Calculated properties

We ran DD-PBE0 on HSE06 geometries on a substitutional Ti impurity at the Zr site neighboring a substitutional Mg impurity at the Zr site (Ti$_\text{Zr}$–Mg$_\text{Zr}$) in monoclinic ZrO$_2$ [P2$_1$/c] (charge -1, spin 1/2, about C1 symmetry, nucleus: O with 3 Zr at 2.06 to 2.22 Å, 2.62 Å from the atom with the most spin) (remark: this charge is never the stable one; the sign means little, as η is near 1) and found that its ¹⁷O quadrupolar coupling constant C$_Q$ is -1.53 MHz. When an O-site vacancy neighboring a substitutional F impurity at the O site (V$_\text{O}$–F$_\text{O}$) in zircon-type HfSiO$_4$ (charge 0, spin 1/2, about Cs symmetry, nucleus: O with 1 Si at 1.63 Å and 2 Hf at 2.13 to 2.24 Å, 2.97 Å from the atom with the most spin) is calculated with HSE06 (remark: this charge is never the stable one; the sign means little, as η is near 1), the ¹⁷O quadrupolar coupling constant C$_Q$ is -2.90 MHz and the EFG asymmetry parameter η is 0.91. We ran DD-PBE0 on HSE06 geometries on interstitial N neighboring a substitutional Ta impurity at the Hf site (N$_\text{i}$–Ta$_\text{Hf}$) in monoclinic HfO$_2$ (charge +1, spin 1/2, about C1 symmetry, nucleus: O with 2 Hf at 2.07 Å and 1 Ta at 2.09 Å, 2.61 Å from the atom with the most spin) (remark: this charge is never the stable one; the sign means little, as η is near 1) and found that its ¹⁷O quadrupolar coupling constant C$_Q$ is -1.48 MHz. When an O-site vacancy neighboring a substitutional Y impurity at the Hf site (V$_\text{O}$–Y$_\text{Hf}$) in ordered Hf$_{0.5}$Zr$_{0.5}$O$_2$ [Pc] (polar orthorhombic phase, Hf and Zr in alternate (001) planes, charge 0, spin 1/2, on the O site with 2 Hf and 1 Zr at a mean 2.11 Å, about C1 symmetry, nucleus: O with 2 Hf at 2.08 to 2.34 Å and 2 Zr at 2.17 to 2.22 Å, 2.22 Å from the atom with the most spin) is calculated with PBEsol on HSE06 geometries (remark: the sign means little, as η is near 1), the ¹⁷O quadrupolar coupling constant C$_Q$ is 0.94 MHz. When a substitutional Hf impurity at the Si site neighboring a substitutional F impurity at the O site (Hf$_\text{Si}$–F$_\text{O}$) in low quartz (SiO$_2$) (charge 0, spin 1/2, about C1 symmetry, nucleus: O with 1 Si at 1.60 Å and 1 Hf at 1.91 Å, 4.58 Å from the atom with the most spin) is calculated with r²SCAN on HSE06 geometries (remark: this charge is never the stable one), the ¹⁷O quadrupolar coupling constant C$_Q$ is -2.72 MHz and the N↑ − N↓ in the atom's Voronoi cell is 0.020 electrons. We ran r²SCAN on HSE06 geometries on a substitutional Co impurity at the Ti site (Co$_\text{Ti}$) in rutile TiO$_2$ [P4$_2$/mnm] (charge 0, spin 1/2, about C1 symmetry, nucleus: O with 1 Co at 1.85 Å and 2 Ti at 1.96 to 2.06 Å, 1.85 Å from the atom with the most spin) (remark: a lower, rearranged state exists) and found that its ¹⁷O quadrupolar coupling constant C$_Q$ is -5.28 MHz and its N↑ − N↓ in the atom's Voronoi cell is 0.075 electrons. We ran r²SCAN on HSE06 geometries on a substitutional Y impurity at the Zr site neighboring a substitutional P impurity at the Si site (Y$_\text{Zr}$–P$_\text{Si}$) in ZrSiO$_4$ [I4$_1$/amd] (charge +1, spin 1/2, about Cs symmetry, nucleus: O with 1 Si at 1.60 Å and 2 Zr at 2.15 to 2.30 Å, 2.67 Å from the atom with the most spin, mean of 2 alike) (remark: the sign means little, as η is near 1) and found that its ¹⁷O quadrupolar coupling constant C$_Q$ is -1.91 MHz. When C on O's site next to Fe on Ga's site in beta-Ga2O3 [C2/m] (charge +3, spin 2, on the Ga site with 6 O at a mean 2.00 Å and the O site with 3 Ga at a mean 1.87 Å, about Cs symmetry, nucleus: O with 3 Ga at 1.87 to 2.09 Å and 1 Fe at 2.15 Å, 2.15 Å from the atom with the most spin) is calculated with r²SCAN on HSE06 geometries, the ¹⁷O quadrupolar coupling constant C$_Q$ is 3.23 MHz and the N↑ − N↓ in the atom's Voronoi cell is 0.067 electrons. When a substitutional Cr impurity at the Ti site (Cr$_\text{Ti}$) in tetragonal TiSrO$_3$ [I4/mcm] (charge -1, spin 3/2, about C1 symmetry, nucleus: O with 1 Ti at 1.90 Å, 1 Cr at 1.97 Å and 3 Sr at 2.65 to 2.75 Å, 1.97 Å from the atom with the most spin, mean of 3 alike) is calculated with r²SCAN on HSE06 geometries (remark: some of the distortion may be the host's own; its structure isn't quite that of the measured centre), the ¹⁷O quadrupolar coupling constant C$_Q$ is -2.08 MHz and the N↑ − N↓ in the atom's Voronoi cell is 0.026 electrons. We ran r²SCAN on HSE06 geometries on Ca on Al's site in alpha-Al2O3 [R-3c] (charge 0, spin 1/2, about C1 symmetry, nucleus: O with 4 Al at 1.87 to 2.15 Å and 1 O at 2.12 Å, 2.12 Å from the atom with the most spin) and found that its ¹⁷O quadrupolar coupling constant C$_Q$ is -6.73 MHz and its N↑ − N↓ in the atom's Voronoi cell is 0.411 electrons. When an O-site vacancy neighboring a substitutional Ga impurity at the Sn site (V$_\text{O}$–Ga$_\text{Sn}$) in rutile SnO$_2$ (charge +2, spin 1/2, about Cs symmetry, nucleus: O with 1 Ga at 2.19 Å and 2 Sn at 2.20 to 2.21 Å, with the most spin) is calculated with r²SCAN on HSE06 geometries, the ¹⁷O quadrupolar coupling constant C$_Q$ is -10.1 MHz and the N↑ − N↓ in the atom's Voronoi cell is 0.765 electrons. When S on O's site in MgO [Fm-3m] (charge +3, spin 1/2, about C1 symmetry, nucleus: O with 6 Mg at 2.08 to 2.17 Å, 3.35 Å from the atom with the most spin) is calculated with HSE06 (remark: this charge is never the stable one; the sign means little, as η is near 1), the ¹⁷O quadrupolar coupling constant C$_Q$ is 0.85 MHz and the EFG asymmetry parameter η is 0.91. We ran r²SCAN on HSE06 geometries on a substitutional B impurity at the Si site neighboring a substitutional B impurity at the Si site (B$_\text{Si}$–B$_\text{Si}$) in sinoite (Si$_2$N$_2$O) (charge -1, spin 1/2, about C1 symmetry, nucleus: O with 1 B at 1.46 Å and 1 Si at 1.61 Å, 2.47 Å from the atom with the most spin) and found that its ¹⁷O quadrupolar coupling constant C$_Q$ is -6.32 MHz and its N↑ − N↓ in the atom's Voronoi cell is 0.034 electrons. When a substitutional Pt impurity at the Zn site (Pt$_\text{Zn}$) in ZnO (charge -1, spin 1/2, about Cs symmetry, nucleus: O with 4 Zn at 1.96 to 1.99 Å, 3.09 Å from the atom with the most spin) is calculated with r²SCAN on HSE06 geometries, the ¹⁷O quadrupolar coupling constant C$_Q$ is 0.50 MHz and the N↑ − N↓ in the atom's Voronoi cell is 0.050 electrons. When a substitutional Ru impurity at the Ge site (Ru$_\text{Ge}$) in argutite (GeO$_2$) (charge 0, spin 1, about D2h symmetry, nucleus: O with 2 Ge at 1.88 Å and 1 Ru at 1.95 Å, 1.95 Å from the atom with the most spin, mean of 2 alike) is calculated with r²SCAN on HSE06 geometries, the ¹⁷O quadrupolar coupling constant C$_Q$ is 7.02 MHz and the N↑ − N↓ in the atom's Voronoi cell is 0.089 electrons.